Calculated properties

Compound  System  Method  Remark  Breaking O-H bond distance at the TS [angstrom]  ν_imag of the transition state (magnitude, slab frozen) [cm⁻¹]  Bader charge on the adsorbate in the transition state (net) [e]  ZPE correction to the forward barrier [eV]
H2O2* → OOH* + H* on acac-precovered Ir(111) (3.1 acac/nm²)  1.61 nm² cell, acac: acetylacetonate  rev-vdW-DF2  the layer has a lower arrangement that the search missed; the search may have missed a lower arrangement of the layer  1.36  700  -0.24  -0.17